When trigonal Ga2AlAs3 (space group P3m1) is calculated with mBJ, the calculated band-gap energy is 1.47 eV.

We ran PBE on CuZnS2 (space group P-4m2) (-1% biaxial strain in the (110) plane) and found that its volume is 18.9 Å3/atom.

We ran r2SCAN on monoclinic CoPt2RuSi4 (space group Pm) (P = 4.5 GPa) and found that its unit-cell parameter a is 5.403 Å, its b lattice parameter is 3.283 Å, its c-axis length is 6.096 Å, its density is 10.18 g/cm³, its average nearest-neighbor distance is 2.336 Å and its min. Si–1NN distance is 2.278 Å.

When NbW3S8 (space group P-6m2) (-2% uniaxial strain along [0001]) is calculated with r2SCAN, the D(E) averaged from about 0.4 eV below to about 0.4 eV above EF is 0.181 states/eV per atom.